{"formula": "K2Mg5Sn3", "sg": "I4/mmm, #139", "case": "r2SCAN lattice parameters and atomic positions", "xc": "r²SCAN + spin-orbit coupling", "ρ₀λ product along a (constant mean free path approximation) [×10⁻¹⁶ Ω m²]": 77.0, "ρλ along the c axis at constant λ [×10⁻¹⁶ Ω m²]": 871, "resistivity × mean free path (constant MFP, based on direction-averaged conductivity) [×10⁻¹⁶ Ω m²]": 111}
{"formula": "Re3N", "sg": "P-6m2, #187", "xc": "DFT (r2SCAN)", "remark": "not checked against measurements", "ρ₀λ product along a (constant mean free path approximation) [×10⁻¹⁶ Ω m²]": 10.4, "ρλ along the c axis at constant λ [×10⁻¹⁶ Ω m²]": 6.23, "(ρ₀λ)_avg, average over transport directions, constant mean free path [×10⁻¹⁶ Ω m²]": 8.50}
{"formula": "MgRuSn4", "sg": "I4/mcm, #140", "case": "r2SCAN lattice parameters and atomic positions", "xc": "hybrid DFT (HSE06)", "ρ₀λ product along a (constant mean free path approximation) [×10⁻¹⁶ Ω m²]": 79.6, "ρλ along the c axis at constant λ [×10⁻¹⁶ Ω m²]": 24.4, "resistivity × mean free path (constant MFP, based on direction-averaged conductivity) [×10⁻¹⁶ Ω m²]": 45.3}
{"formula": "LuNi2Ge2", "sg": "I4/mmm, #139", "case": "r2SCAN lattice parameters and atomic positions", "xc": "r²SCAN + spin-orbit coupling", "ρ₀λ product along a (constant mean free path approximation) [×10⁻¹⁶ Ω m²]": 12.3, "ρλ along the c axis at constant λ [×10⁻¹⁶ Ω m²]": 8.68, "resistivity × mean free path (constant MFP, based on direction-averaged conductivity) [×10⁻¹⁶ Ω m²]": 10.8}
{"formula": "ScCu2Si2", "sg": "I4/mmm, #139", "xc": "RPBE", "remark": "not checked against measurements", "ρ₀λ product along a (constant mean free path approximation) [×10⁻¹⁶ Ω m²]": 18.8, "ρλ along the c axis at constant λ [×10⁻¹⁶ Ω m²]": 19.1, "(ρ₀λ)_avg, average over transport directions, constant mean free path [×10⁻¹⁶ Ω m²]": 18.9}
{"formula": "Ti2InC", "sg": "P63/mmc, #194", "case": "r2SCAN lattice parameters and atomic positions", "xc": "r²SCAN + spin-orbit coupling", "ρ₀λ product along a (constant mean free path approximation) [×10⁻¹⁶ Ω m²]": 14.5, "ρλ along the c axis at constant λ [×10⁻¹⁶ Ω m²]": 78.5, "resistivity × mean free path (constant MFP, based on direction-averaged conductivity) [×10⁻¹⁶ Ω m²]": 19.9}
{"formula": "Sr5Al9", "sg": "R-3m, #166", "case": "r2SCAN lattice parameters and atomic positions", "xc": "DFT (PBEsol)", "ρ₀λ product along a (constant mean free path approximation) [×10⁻¹⁶ Ω m²]": 18.2, "ρλ along the c axis at constant λ [×10⁻¹⁶ Ω m²]": 66.4, "resistivity × mean free path (constant MFP, based on direction-averaged conductivity) [×10⁻¹⁶ Ω m²]": 24.0}
{"formula": "D022-TiGa3", "sg": "I4/mmm, #139", "case": "r2SCAN lattice parameters and atomic positions", "xc": "LAK", "ρ₀λ product along a (constant mean free path approximation) [×10⁻¹⁶ Ω m²]": 14.0, "ρλ along the c axis at constant λ [×10⁻¹⁶ Ω m²]": 15.2, "resistivity × mean free path (constant MFP, based on direction-averaged conductivity) [×10⁻¹⁶ Ω m²]": 14.4}